Calculations on Pd2AgGa (P4/mmm) with PET-OMat-S (machine-learned potential) yield a bulk modulus of 122 GPa.
With PET-OMat-S (machine-learned potential), we obtain for KIrSe2 (R3m) a bulk modulus of 54 GPa.
With PET-OMAD-S (machine-learned potential), we obtain for NiSi2 (Fm-3m) a bulk modulus of 156 GPa.
With SOGGA, we obtain for Nb2H (C222) a bulk modulus of 192 GPa.
With hybrid DFT (HSE06), we obtain for Co4HfNbSi4 (Cmmm) a bulk modulus of 221 GPa.
Calculations on LiZnAs (P4/nmm) with DFT-PBEsol yield a bulk modulus of 48 GPa.
With MACE-MPA-0 (machine-learned potential), we obtain for YHOSe (P21/m) a bulk modulus of 57 GPa.
With PET-OMat-S (machine-learned potential), we obtain for CdAl2GeSbAs3 (Cm) a bulk modulus of 54 GPa.
With DFT (LDA), we obtain for TaWTiRu (F-43m) a bulk modulus of 261 GPa.
With DFT-PBEsol, we obtain for Sc3Cu2Al (P4/mmm) a bulk modulus of 91 GPa.
Calculations on B2NP (P-4m2) with DFT-PBEsol yield a bulk modulus of 237 GPa.
With PET-MAD-S 1.6 (machine-learned potential), we obtain for BeCdZn2Se4 (Cm) a bulk modulus of 59 GPa.
Calculations on ordered ZrCu2Si1.5Ge0.5 (Amm2) with DFT-PBEsol (remark: doubtful: it relaxed to a cell whose proportions differ from the given one's by over 8%) yield a bulk modulus of 153 GPa.
With HISS, we obtain for Sr3PBr3 (Pm-3m) a bulk modulus of 34 GPa.
Calculations on HfS2BrCl (P1) with PET-MAD-S 1.6+D3(BJ) (machine-learned potential) yield a bulk modulus of 22 GPa.
Calculations on ScPt2Ga (P6_3/mmc) with DFT-PBEsol yield a bulk modulus of 167 GPa.
Calculations on Y2Co4SiGeAs2 (Amm2) with DFT-PBEsol yield a bulk modulus of 140 GPa.
Calculations on ordered Hf0.25Zr0.75N (Pmmm) with DFT (r2SCAN) yield a bulk modulus of 269 GPa.
Calculations on Zr3Ti2Zn (P4/mmm) with HISS yield a bulk modulus of 108 GPa.
With PET-MAD-S 1.6 (machine-learned potential), we obtain for InGaAlP3 (Cmc21) a bulk modulus of 75 GPa.
With SG4, we obtain for ordered Zn0.5Hg0.5Sn0.5Ge0.5P2 (I-4) a bulk modulus of 76 GPa.
With DFT-PBEsol, we obtain for CdPbSn2Te4 (P2/m) a bulk modulus of 48 GPa.
Calculations on Nb4ZnGeC2 (P-6m2) with PET-OMat-S (machine-learned potential) yield a bulk modulus of 163 GPa.
Calculations on BaSrGaGe (Amm2) with DFT-PBEsol yield a bulk modulus of 31 GPa.
Calculations on KBe4As3 (P4/mmm) with DFT-PBEsol yield a bulk modulus of 48 GPa.
With DFT (r2SCAN), we obtain for Hf4CN3 (Pmmm) a bulk modulus of 280 GPa.
With PET-MAD-S 1.6 (machine-learned potential), we obtain for TaNbTiSi6 (P2) a bulk modulus of 156 GPa.
Calculations on Sc7Ti (P-6m2) with PET-OMAD-S (machine-learned potential) yield a bulk modulus of 52 GPa.
With SevenNet-l3i5 (machine-learned potential), we obtain for Cs2KOI (P4/mmm) a bulk modulus of 17 GPa.
Calculations on SrMgHfPt2 (I-4m2) with DFT-PBEsol yield a bulk modulus of 93 GPa.
With PET-OMat-S (machine-learned potential), we obtain for SrRuIrSi2 (I-4m2) a bulk modulus of 93 GPa.
Calculations on TaNbVW (F-43m) with DFT-PBEsol yield a bulk modulus of 223 GPa.